Calculated properties

Zn₃S₂Se (P3m1, #156), (112̄0) surface plane, film thickness 5.8 Å
functional: PBEsol
ionization energy: 5.88 eV

TaWGeSi₃ (Amm2, #38), point defect Zn_Si (next to 5 Si, 2 Ta and 3 W), sublattice concentration 1/18
functional: PBEsol
lattice constant a: 4.606 Å
lattice constant b: 4.606 Å
lattice constant c: 8.098 Å
mean distance from the doped site to its 10 nearest neighbours: 2.690 Å
change in volume per atom: 0.438 %

Zn₆P₃ICl₂, nanosheet
functional: PBEsol
remark: doubtful: the cell and its end members may not have kept one structure
energy of mixing from Zn2PI and Zn2PCl as such sheets: -8.927 meV/atom

TiTaCo₂Si₂ (Pmn2₁, #31)
functional: MACE-MPA-0 (machine-learned potential)
remark: without LO-TO splitting
top optical phonon: 432 cm-1

PtNiF₄ (Cmmm, #65), point defect Cu_Ni, sublattice concentration 1/4
functional: PBEsol
lattice constant a: 6.807 Å
lattice constant b: 7.031 Å
lattice constant c: 3.164 Å
mean distance from the doped site to its 6 nearest neighbours: 2.062 Å
change in volume per atom: 0.236 %

AuTlI₄ (P2₁/c, #14), nanosheet, thickness 1 layer
functional: rev-vdW-DF2
energy of formation: -0.44 eV/atom

Ni₂CuAl₃ (P4mm, #99), point defect Ni_Cu⁰, supercell size: 24 atoms, reference: pure elements
functional: MACE-MPA-0 (machine-learned potential)
defect formation energy: -0.51 eV

Sb4SSeTe4 (Cm), sheet, 2 layers
functional: PBE0@PBE
calculated smallest direct gap: 1.177 eV